(2×1) reconstruction of clean Si(001), band of the Ge-H stretch of GeH bonded to three Si (one mode per cell) at the reacting site after the step AsH3(g) → AsH2* + H* (at neighbouring atoms of two dimers in one row (bare Si and bare Ge)), 2.4 nm² cell
functional: rev-vdW-DF2
remark: the product may have lower forms
ν̃_harm: 1997 cm⁻¹

a-SiO2 with 4.1 surface OH sites per nm², band of the rock of CH3 bonded to C (mixed with the O-C stretch of CH3 bonded to O; C-C stretch of CH2 bonded to C and Si; the higher in wavenumber of 2 such; one mode per cell) at the reacting site after the step O-H* + Si(nPr)(OMe)3 → O-Si(nPr)(OMe)2* + MeOH, 1.5 nm² cell
functional: r²SCAN+rVV10
remark: such values missed their lab check in r2SCAN+rVV10; one small patch, and a learned potential made the glass; the product may have lower forms
ν̃_harm: 1083 cm⁻¹